Calculations on Ba₃ZrTi₂O₉ (Pmm2, No. 25) with r2SCAN meta-GGA yield a first-shell Zr bond distance (max.) of 2.139 Å.